NaHg$_{2}$GaO$_{4}$ (I$\bar{4}$2m, no. 121) was studied in MACE-MPA-0+D3(BJ) (machine-learned potential), where its second-order elastic constant C$_{44}$ equals 29.61 GPa, its Poisson's ratio (Hill) equals 0.399, its longitudinal sound speed in the polycrystalline material equals 3.584 km/s, its speed of sound (shear waves, polycrystal) equals 1.467 km/s and its Debye temperature (elastic) equals 197.7 K.

Within PET-OMat-S (machine-learned potential), IrRh6Co7 (P3m1) is found to have a second-order elastic constant C$_{44}$ of 85.51 GPa and a Poisson's ratio (Hill) of 0.266.

Within MACE-MPA-0 (machine-learned potential), Ba$_{3}$Ru$_{2}$O$_{7}$ (I4/mmm, no. 139) is found to have a second-order elastic constant C$_{44}$ of 47.27 GPa and a Poisson's ratio (Hill) of 0.316.

Within SevenNet-0 (machine-learned potential), Fe$_{5}$Pt$_{2}$Pd$_{2}$Ni (P4mm, no. 99) is found to have a second-order elastic constant C$_{44}$ of 79.81 GPa, a Poisson's ratio (Hill) of 0.342, a longitudinal sound speed in the polycrystalline material of 4.440 km/s, a speed of sound (shear waves, polycrystal) of 2.176 km/s and a Debye temperature (elastic) of 306.7 K.

chalcopyrite CdGeP2 (I-42d) was studied in r²SCAN, where its second-order elastic constant C$_{44}$ equals 52.93 GPa, its Poisson's ratio (Hill) equals 0.276, its longitudinal sound speed in the polycrystalline material equals 5.268 km/s, its speed of sound (shear waves, polycrystal) equals 2.932 km/s and its Debye temperature (elastic) equals 344.4 K. Experimentally, CdGeP2 (I-42d) has a Debye temperature of 340 K (chalcopyrite, calorimetric, 0 K value, low-temperature specific heat).

Within PET-MAD-S 1.6 (machine-learned potential), ordered Ca$_{2}$NBr$_{0.5}$I$_{0.5}$ (R$\bar{3}$m, no. 166) is found to have a second-order elastic constant C$_{44}$ of 33.18 GPa, a Poisson's ratio (Hill) of 0.214, a longitudinal sound speed in the polycrystalline material of 5.317 km/s, a speed of sound (shear waves, polycrystal) of 3.207 km/s and a Debye temperature (elastic) of 379.2 K.

Within PET-OMat-S (machine-learned potential), ordered V$_{2}$In$_{0.5}$Ga$_{0.5}$C (P$\bar{6}$m2, no. 187) is found to have a second-order elastic constant C$_{44}$ of 124.3 GPa, a Poisson's ratio (Hill) of 0.211, a longitudinal sound speed in the polycrystalline material of 6.646 km/s, a speed of sound (shear waves, polycrystal) of 4.024 km/s and a Debye temperature (elastic) of 566.9 K.

ordered GaP$_{0.5}$As$_{0.5}$ (P4/mmm, no. 123) was studied in GFN1-xTB (tight binding), where its second-order elastic constant C$_{44}$ equals 24.33 GPa, its Poisson's ratio (Hill) equals 0.327, its longitudinal sound speed in the polycrystalline material equals 4.569 km/s, its speed of sound (shear waves, polycrystal) equals 2.316 km/s and its Debye temperature (elastic) equals 289.7 K.

CaCoNi$_{2}$Ga$_{4}$ (R$\bar{3}$m, no. 166) was studied in MACE-MPA-0 (machine-learned potential), where its second-order elastic constant C$_{44}$ equals 42.04 GPa, its Poisson's ratio (Hill) equals 0.281, its longitudinal sound speed in the polycrystalline material equals 4.606 km/s, its speed of sound (shear waves, polycrystal) equals 2.542 km/s and its Debye temperature (elastic) equals 335.0 K.

InAuCuBi (P3m1, no. 156) was studied in PET-MAD-S 1.6 (machine-learned potential), where its second-order elastic constant C$_{44}$ equals 27.02 GPa, its Poisson's ratio (Hill) equals 0.373, its longitudinal sound speed in the polycrystalline material equals 3.128 km/s, its speed of sound (shear waves, polycrystal) equals 1.410 km/s and its Debye temperature (elastic) equals 169.5 K.

Within MACE-MPA-0 (machine-learned potential), Sc3Cu4Si2 (P-62m) is found to have a second-order elastic constant C$_{44}$ of 72.65 GPa, a Poisson's ratio (Hill) of 0.265, a longitudinal sound speed in the polycrystalline material of 5.890 km/s, a speed of sound (shear waves, polycrystal) of 3.332 km/s and a Debye temperature (elastic) of 441.4 K.

Within SevenNet-0+D3(BJ) (machine-learned potential), Zn8Se4Te3S (R3m) is found to have a second-order elastic constant C$_{44}$ of 13.79 GPa, a highest Gamma-point phonon wavenumber of the calculated cell of 235.5 cm-1, an enthalpy of mixing ΔH$_{mix}$ from the R3m end members Zn$_{2}$SeTe and Zn$_{2}$SeS of 13.02 meV per atom, a Poisson's ratio (Hill) of 0.378, a longitudinal sound speed in the polycrystalline material of 3.873 km/s and a speed of sound (shear waves, polycrystal) of 1.714 km/s.

Within PET-OMat-S (machine-learned potential), Hf$_{3}$Ir$_{2}$CuAl$_{3}$ (P$\bar{6}$2m, no. 189) is found to have a second-order elastic constant C$_{44}$ of 111.5 GPa, a Poisson's ratio (Hill) of 0.290, a longitudinal sound speed in the polycrystalline material of 4.619 km/s, a speed of sound (shear waves, polycrystal) of 2.511 km/s and a Debye temperature (elastic) of 325.0 K.

CoAuSn$_{4}$ (P4/mmm, no. 123) was studied in MACE-MPA-0 (machine-learned potential), where its second-order elastic constant C$_{44}$ equals 14.45 GPa, its Poisson's ratio (Hill) equals 0.370, its longitudinal sound speed in the polycrystalline material equals 3.491 km/s, its speed of sound (shear waves, polycrystal) equals 1.587 km/s and its Debye temperature (elastic) equals 187.4 K.

PdCuIn$_{4}$ (P4/mmm, no. 123) was studied in PET-OMat-S (machine-learned potential), where its second-order elastic constant C$_{44}$ equals 21.80 GPa, its Poisson's ratio (Hill) equals 0.345, its longitudinal sound speed in the polycrystalline material equals 3.405 km/s, its speed of sound (shear waves, polycrystal) equals 1.655 km/s and its Debye temperature (elastic) equals 196.9 K.

Within PET-OMat-S (machine-learned potential), MgCo4Ga3 (R-3m) is found to have a second-order elastic constant C$_{44}$ of 70.23 GPa, a Poisson's ratio (Hill) of 0.275, a longitudinal sound speed in the polycrystalline material of 5.762 km/s, a speed of sound (shear waves, polycrystal) of 3.212 km/s and a Debye temperature (elastic) of 462.0 K.